DFT results

A Si atom (in C2H6ClSi; bonded to 2 C and Cl, and to O of the surface) of reacted SiMe2Cl2 (split into C2H6ClSi (on Ir and O) and Cl (on Ir)) on Ir(111), with a quarter layer of O in fcc hollows (2×2) (coverage 0.98 per nm²) was studied in RPBE ΔSCF on r²SCAN+rVV10 geometries (remark: not checked against measurements; other products may be lower), where its core-level Si 2p3/2 binding-energy shift (relative to Si bonded to 2 C and 2 Cl in gaseous SiMe2Cl2, after adding the adsorbate-free surface's work function) equals -1.77 eV.
Within RPBE ΔSCF on r²SCAN+rVV10 geometries, a Si atom (in C3H9Si; bonded to 3 C, and to 3 Cu of the surface) of the adsorbed product of the step SiHMe3 → SiMe3* + H* on bare (111)-oriented copper surface (surface concentration Γ = 1.14 nm⁻²) (remark: not checked against measurements; the product may have lower forms) is found to have a core-level Si 2p3/2 binding-energy shift (relative to Si bonded to H and 3 C in gaseous SiHMe3, after adding the adsorbate-free surface's work function) of -1.74 eV.